First-principles data

With WC+SOC, we obtain for CdSiN$_{2}$ [R3m] a theoretical band gap of 0.0 eV.

Calculations on Sn$_{7}$Si$_{3}$ [Imm2] (+2% (001) biaxial strain, out-of-plane dimension fixed) with PBEsol yield a theoretical band gap of 0.0 eV.

With PET-MAD-S 1.6 (machine-learned potential), we obtain for Cd$_{2}$K$_{4}$CS$_{2}$ [P4/mmm] (remark: without LO-TO splitting) a highest zone-center phonon of 249 cm-1.

With SevenNet-0+D3(BJ) (machine-learned potential), we obtain for GeSiO$_{4}$ [P$\bar{4}$2$_{1}$m] a volume of 9 Å³/atom.